First-principles data

[PET-OMAD-S (machine-learned potential)] MoN2V [P-6m2]: cell volume per atom = 9.1 Å^3/atom
[PET-OMat-S (machine-learned potential)] CuMn3Zn4 [Cmmm], +2.4% shear strain between [010] and [001]: strain-induced change in total energy = 1.202 meV/atom, shearing stress (τ) = 1.185 GPa
[GFN1-xTB (tight binding)] Ge [Fm-3m], at 1.5 GPa: N(E) within ~0.4 eV of EF = 0.441 states/eV per atom, relative enthalpy ΔH (vs. diamond structure) = 809.2 meV/atom
[HSE06@PBE] Al2LaO6Y [I-42m]: computed band-gap energy = 5.46 eV
[PET-MAD-S 1.6 (machine-learned potential)] GeSeTe5V3 [Fmm2], +3% shear strain between [010] and [001]: strain-induced change in total energy = 3.270 meV/atom, shearing stress (τ) = 1.655 GPa
[MACE-MPA-0 (machine-learned potential)] Al2N6Sc3Y [C2/m]: formation energy = -1.52 eV/atom
[LDA] MoRe2Zr [P2/m], at 10 GPa: cell volume per atom = 15.2 Å^3/atom
[PET-OMat-S (machine-learned potential)] As4In5P [I-4m2], +3% uniaxial strain along [110]: strain-induced change in total energy = 4.236 meV/atom, axial stress under uniaxial loading (tensile positive) = 1.565 GPa
[r²SCAN] BrCsI5RbSi [Imm2], +0.8% biaxial strain in the (001) plane: unit-cell edge length a = 8.134 Å, b-axis length = 8.185 Å, length of lattice vector c = 11.18 Å, density ρ = 4.287 g cm⁻³, average distance from each atom to its closest neighbor = 2.923 Å, smallest first-neighbour distance of rubidium = 4.008 Å
[PBE+U] As4F6Ni3O6 [I-43m]: formation energy = -1.94 eV/atom
[GGA-PBE] CuPt-ordered AlInP2 [R3m]: unit-cell edge length a = 4.049 Å, length of lattice vector c = 19.88 Å, density ρ = 3.596 g cm⁻³, average distance from each atom to its closest neighbor = 2.428 Å, smallest first-neighbour distance of indium = 2.527 Å, maximum first-shell bond length around indium = 2.581 Å
[r²SCAN] zinc-blende aluminum arsenide [F-43m]: low-frequency dielectric constant = 10.2; vs experimental value: static permittivity 10.1 (zincblende, 298 K)
[revPBE] monoclinic aluminum niobate, +2.4% uniaxial strain along [100]: cell volume per atom = 12.4 Å^3/atom
[LDA] B12C2Mg [R-3m] (remark: doubtful: it includes the strain energy of another functional's geometry): formation energy = 0.00 eV/atom
[SevenNet-l3i5 (machine-learned potential)] Hg4Se3Te [P3m1]: modulus of rigidity (Hill average) = 10.65 GPa, VRH-averaged elastic modulus E = 29.27 GPa, second-order elastic constant C11 = 53.55 GPa, second-order elastic constant C12 = 35.08 GPa, second-order elastic constant C13 = 27.43 GPa, second-order elastic constant C33 = 62.54 GPa
[GGA-PBEsol] yttrium orthoaluminate [R-3c]: density ρ = 5.433 g cm⁻³, average distance from each atom to its closest neighbor = 1.954 Å, unit-cell edge length a = 5.251 Å, length of lattice vector c = 12.59 Å, shortest Al–X distance (X any atom) = 1.886 Å; vs experimental value: YAlO3 (orthorhombic perovskite, Pnma): density 5.35 g/cm³